First-principles data

formula & space group & system & method & remark & result \\
\hline
LuSbO$_4$ & #125 & - & r2SCAN meta-GGA & doubtful: the cell is unstable against strain in DFT & elastic constant C11 260.2 GPa; elastic constant C12 83.40 GPa; elastic constant C13 112.4 GPa; elastic constant C33 364.2 GPa; elastic constant C44 -148.6 GPa \\
Fe$_3$PtNi$_3$ & #107 & (100) facet, t$_{film}$ = 3.8 Å & GGA-PBEsol & - & density of states within about 0.2 eV of the Fermi level 1.201 states/eV per atom; spin polarisation near the Fermi level -65.55 %; largest spin moment on one atom 2.878 μB \\
GaAl2P2Sb & Cm & (010) surface, 8.0 Å film & optB86b-vdW & doubtful: it includes the strain energy of another functional's geometry & surface energy 0.8 J/m2 \\
D0c Pt$_3$Al & - & Pd substitutional on Al, 1/8 substitution & PET-OMat-S (machine-learned potential) & - & substitution energy 3.0 eV \\
ordered Zn$_{0.5}$Cd$_{1.5}$GaNO$_2$ & #1 & - & GGA-PBEsol & - & mean electron mass 0.08 m_e \\
antifluorite magnesium methanide & - & (111) facet, t$_{film}$ = 9.4 Å & DFT-LDA & - & surface energy 0.9 J/m2 \\
CaZn$_2$Al$_2$ & - & (100) surface slab, thickness ~8 Å, Si replacing the outermost Al atoms & GGA-PBEsol & - & work function 4.0 eV \\
MnP-type rhodium monoarsenide & - & (100) facet, t$_{film}$ = 14.1 Å & DFT-LDA & - & work function 5.2 eV \\